Calculated properties

Within ωB97M-V/SMD//B3LYP-D4, Int2 (TiF3-OTi(OH)3 + HCl, Ti–O cleavage, TiO2 cluster model, aq.) (3 further explicit waters, etchant at 1 mol/L, its parts already together, a path on which the metal first binds the new group; at this point: with the bond whole and a new group other than water on the metal) (remark: a structure keeps a stray imaginary mode) is found to have a Ti-O Wiberg bond order (bond to the leaving group) of 0.51 and a Wiberg bond order of the new Ti–Cl bond of 0.77.